Calculations on interstitial Cu (Cuᵢ) in Y₂(CN₂)₃ (yttrium cyanamide) (No. 167) with r²SCAN with HSE06 band edges (remark: further charges may be stable) yield an emission linewidth at 300 K for hole capture by the -1 charge state of 0.66 eV.